Calculated properties

- ordered Sr0.5Ca0.5LaAgTe3 in #6: HSE06 (remark: doubtful: it includes the strain energy of another functional's geometry) energy of mixing from CaLaAgTe3 and SrLaAgTe3 in the P21/m structure 2.425 meV/atom